First-principles data

When Ti4NbGa3 (101) (I4/mcm) (slab thickness = 9.0 Å) is calculated with r²SCAN (remark: doubtful), the surface energy γ is 2.0 J/m^2.

When GaAl2N3 (100) (I-4m2) (slab thickness = 9.4 Å) is calculated with LDA (VWN) (remark: doubtful: it includes the strain energy of another functional's geometry), the surface energy γ is 2.4 J/m^2.

We ran TM on TaFeGe (010) (Pnma) (slab thickness = 5.7 Å) (remark: doubtful: it includes the strain energy of another functional's geometry) and found that its surface energy γ is 2.9 J/m^2.

We ran PET-OMat-S (machine-learned potential) on Ga2Al2N3P (11-20) (R3m) (slab thickness = 6.5 Å) and found that its surface energy γ is 1.0 J/m^2.

We ran vdW-DF-C09 on LiC2HO2 (110) (P-1) (slab thickness = 8.9 Å) and found that its surface energy γ is 0.4 J/m^2.

We ran PBEsol on TaMoN (010) (Cm) (slab thickness = 7.3 Å) and found that its surface energy γ is 3.0 J/m^2.

We ran HSE06 on NbV5W4 (101) (P4/mmm) (slab thickness = 12.0 Å) (remark: doubtful: it includes the strain energy of another functional's geometry) and found that its surface energy γ is 3.3 J/m^2.

When ScHfSn (100) (P4/nmm) (slab thickness = 6.3 Å) is calculated with rev-vdW-DF2 (remark: doubtful: it includes the strain energy of another functional's geometry), the surface energy γ is 1.7 J/m^2.